Simulation summary

We ran r2SCAN on MgZnO2 (Pmc21) with F on 1.56% of the O sites (6.6×10²⁰ cm⁻³) (ordered alloy, periodic array of neutral dopants, site beside 2 Mg and 2 Zn, at the undoped r2SCAN lattice, site symmetry m, no spin-orbit coupling) (remark: not checked against measurements; another form is close in energy, and other methods may prefer it) and found that its shift of the valence band edge on doping (aligned at the host's cores) is -0.010 eV, its spectral weight kept by the valence band edge is 94 %, its share of the valence band edge on F is 0.0 %, its shift of the conduction band edge on doping (aligned at the host's cores) is -0.069 eV, its spectral weight kept by the conduction band edge is 99 % and its share of the conduction band edge on F is 0.6 %.

We ran LAK on r²SCAN geometries on cubic ZnS (F-43m) with Ga on 1.56% of the Zn sites (4.0×10²⁰ cm⁻³) (periodic array of neutral dopants, at the undoped r2SCAN lattice, no spin-orbit coupling) (remark: not checked against measurements) and found that its shift of the valence band edge on doping (aligned at the host's cores) is -0.006 eV, its spectral weight kept by the valence band edge is 100 %, its share of the valence band edge on Ga is 0.1 % and its spin splitting of the valence band edge (minority minus majority) is 0.006 eV.

When anatase TiO2 (I41/amd) with Cl on 3.12% of the O sites (1.8×10²¹ cm⁻³) (periodic array of neutral dopants, at the undoped r2SCAN lattice, site symmetry m, no spin-orbit coupling) is calculated with HSE06 on r²SCAN geometries (remark: not checked against measurements), the shift of the valence band edge on doping (aligned at the host's cores) is -0.107 eV, the spectral weight kept by the valence band edge is 79 %, the share of the valence band edge on Cl is 2.6 %, the shift of the conduction band edge on doping (aligned at the host's cores) is -0.044 eV, the spectral weight kept by the conduction band edge is 89 % and the share of the conduction band edge on Cl is 0.1 %.

We ran LAK on r²SCAN geometries on InN:O (P6_3mc, N_O = 8.9×10²⁰ cm⁻³, substitutional on 2.78% of the N sublattice) (non-SOC calculation, ordered array of neutral impurities, host at its undoped r2SCAN lattice constants) (remark: not checked against measurements) and found that its shift of the valence band edge on doping (aligned at the host's cores) is -0.040 eV, its spectral weight kept by the valence band edge is 95 %, its share of the valence band edge on O is 0.4 %, its shift of the conduction band edge on doping (aligned at the host's cores) is -0.111 eV, its spectral weight kept by the conduction band edge is 99 % and its share of the conduction band edge on O is 1.0 %.

We ran r2SCAN on Si-doped BP (F-43m, 3.12% of B sites substituted, 1.3×10²¹ cm⁻³) (non-SOC calculation, ordered array of neutral impurities, host at its undoped r2SCAN lattice constants) (remark: not checked against measurements) and found that its shift of the valence band edge on doping (aligned at the host's cores) is -0.048 eV, its spectral weight kept by the valence band edge is 99 %, its share of the valence band edge on Si is 1.2 %, its shift of the conduction band edge on doping (aligned at the host's cores) is -0.119 eV, its spectral weight kept by the conduction band edge is 99 % and its share of the conduction band edge on Si is 3.3 %.

We ran TASK on r²SCAN geometries on GaAlAs2 (P-4m2) with Te on 6.25% of the As sites (1.4×10²¹ cm⁻³) (ordered alloy, periodic array of neutral dopants, at the undoped r2SCAN lattice, no spin-orbit coupling) (remark: not checked against measurements) and found that its shift of the valence band edge on doping (aligned at the host's cores) is -0.098 eV, its spectral weight kept by the valence band edge is 99 %, its share of the valence band edge on Te is 5.7 %, its shift of the conduction band edge on doping (aligned at the host's cores) is -0.091 eV, its spectral weight kept by the conduction band edge is 99 % and its share of the conduction band edge on Te is 3.1 %.

We ran r2SCAN on InAs (F-43m) with Zr replacing 3.12% of the In atoms (5.6×10²⁰ cm⁻³) (periodic array of neutral dopants, at the undoped r2SCAN+rVV10 lattice, site symmetry 222, no spin-orbit coupling) (remark: not checked against measurements; another form is close in energy, and other methods may prefer it; dopant states pin the Fermi level, so the carrier count is an estimate) and found that its shift of the valence band edge on doping (aligned at the host's cores) is -0.100 eV, its spectral weight kept by the valence band edge is 92 %, its share of the valence band edge on Zr is 2.4 %, its spin splitting of the valence band edge (minority minus majority) is 0.008 eV, its shift of the conduction band edge on doping (aligned at the host's cores) is 0.090 eV and its spectral weight kept by the conduction band edge is 94 %.

When Si-doped GaP (F-43m, 6.25% of P sites substituted, 1.5×10²¹ cm⁻³) (non-SOC calculation, ordered array of neutral impurities, host at its undoped r2SCAN lattice constants) is calculated with TASK on r²SCAN geometries (remark: not checked against measurements), the shift of the valence band edge on doping (aligned at the host's cores) is 0.289 eV, the spectral weight kept by the valence band edge is 89 %, the share of the valence band edge on Si is 8.1 %, the shift of the conduction band edge on doping (aligned at the host's cores) is 0.069 eV, the spectral weight kept by the conduction band edge is 99 % and the share of the conduction band edge on Si is 1.3 %.

When GaSb (F-43m) with C replacing 3.12% of the Sb atoms (5.5×10²⁰ cm⁻³) (ordered neutral dopants, r2SCAN+rVV10 lattice parameters of the pristine host, spin-orbit coupling neglected) is calculated with r2SCAN (remark: not checked against measurements), the shift of the valence band edge on doping (aligned at the host's cores) is 0.007 eV, the spectral weight kept by the valence band edge is 95 % and the share of the valence band edge on C is 1.2 %.

We ran r2SCAN on InN:O (P6_3mc, N_O = 4.5×10²⁰ cm⁻³, substitutional on 1.39% of the N sublattice) (non-SOC calculation, ordered array of neutral impurities, host at its undoped r2SCAN lattice constants) (remark: not checked against measurements) and found that its shift of the valence band edge on doping (aligned at the host's cores) is -0.028 eV, its spectral weight kept by the valence band edge is 98 % and its share of the valence band edge on O is 0.2 %.

We ran HSE06 on r²SCAN geometries on AlP (F-43m) with Si on 6.25% of the Al sites (1.5×10²¹ cm⁻³) (periodic array of neutral dopants, at the undoped r2SCAN lattice, no spin-orbit coupling) (remark: not checked against measurements) and found that its shift of the valence band edge on doping (aligned at the host's cores) is -0.063 eV, its spectral weight kept by the valence band edge is 98 %, its share of the valence band edge on Si is 0.7 %, its shift of the conduction band edge on doping (aligned at the host's cores) is -0.136 eV, its spectral weight kept by the conduction band edge is 98 % and its share of the conduction band edge on Si is 6.0 %.

When Si (Fd-3m) doped with 0.781 at.% substitutional Be (3.9×10²⁰ cm⁻³) (non-SOC calculation, ordered array of neutral impurities, host at its undoped r2SCAN lattice constants) is calculated with HSE06 on r²SCAN geometries (remark: not checked against measurements), the shift of the valence band edge on doping (aligned at the host's cores) is 0.179 eV, the spectral weight kept by the valence band edge is 85 %, the share of the valence band edge on Be is 4.8 %, the shift of the conduction band edge on doping (aligned at the host's cores) is 0.048 eV, the spectral weight kept by the conduction band edge is 99 % and the share of the conduction band edge on Be is 0.2 %.

We ran HSE06 on r²SCAN geometries on InAlP2, P-4m2 phase, with 6.25% of P replaced by Te (1.4 × 10^21 cm^-3) (ordered alloy, neutral dopants in a periodic supercell, undoped r2SCAN lattice parameters, without SOC) (remark: not checked against measurements) and found that its shift of the valence band edge on doping (aligned at the host's cores) is -0.065 eV, its spectral weight kept by the valence band edge is 99 %, its share of the valence band edge on Te is 7.2 %, its shift of the conduction band edge on doping (aligned at the host's cores) is -0.180 eV, its spectral weight kept by the conduction band edge is 89 % and its share of the conduction band edge on Te is 2.5 %.

When GaN (P63mc) with F on 2.78% of the N sites (1.2×10²¹ cm⁻³) (periodic array of neutral dopants, at the undoped r2SCAN lattice, site symmetry m, no spin-orbit coupling) is calculated with HSE06 on r²SCAN geometries (remark: not checked against measurements; another form is close in energy, and other methods may prefer it), the shift of the valence band edge on doping (aligned at the host's cores) is -0.076 eV, the spectral weight kept by the valence band edge is 91 % and the share of the valence band edge on F is 0.3 %.

We ran r2SCAN on In-doped ZnSe (F-43m, 6.25% of Zn sites substituted, 1.4×10²¹ cm⁻³) (non-SOC calculation, ordered array of neutral impurities, host at its undoped r2SCAN lattice constants) (remark: not checked against measurements; its carriers are neither clearly free nor bound) and found that its shift of the valence band edge on doping (aligned at the host's cores) is -0.005 eV, its spectral weight kept by the valence band edge is 97 %, its share of the valence band edge on In is 0.7 %, its spin splitting of the valence band edge (minority minus majority) is 0.021 eV, its shift of the conduction band edge on doping (aligned at the host's cores) is -0.219 eV and its spectral weight kept by the conduction band edge is 86 %.

When AlAs (F-43m) with C on 6.25% of the As sites (1.4×10²¹ cm⁻³) (periodic array of neutral dopants, at the undoped r2SCAN lattice, no spin-orbit coupling) is calculated with r2SCAN (remark: not checked against measurements), the shift of the valence band edge on doping (aligned at the host's cores) is 0.118 eV, the spectral weight kept by the valence band edge is 96 %, the share of the valence band edge on C is 3.0 %, the shift of the conduction band edge on doping (aligned at the host's cores) is 0.022 eV, the spectral weight kept by the conduction band edge is 90 % and the share of the conduction band edge on C is 2.5 %.